* Nb2MoO8 (P1), +0.8% biaxial strain in the (001) plane: SevenNet-l3i5 (machine-learned potential) average volume per atom 14.9 Å³/atom